Computed values

crystal; space group; system; theory; remark; total spin population on the C atoms [electrons]; total spin population on the H atoms [electrons]; total spin population on the Si atoms [electrons]
3C-carborundum; F-43m; H interstitial adjacent to a Si vacancy, 3C host, spin-3/2 center in the 0 charge state, symmetry close to C_3v; PBEsol on HSE06 geometries; "a state with opposed spins is lower; not HSE06's ground state"; 2.69; 0.09; 0.22